We ran PBEsol ΔSCF on HSE06 geometries on the mean line of the regular Ga atoms inside the GaAs in a stack of HfO2 on Ga-terminated GaAs(001) (remark: one small model of the interface) and found that its Ga 2p binding energy relative to gas-phase GaCl3 (solid referenced to the GaAs valence band maximum, gas to the vacuum level) is -9.08 eV.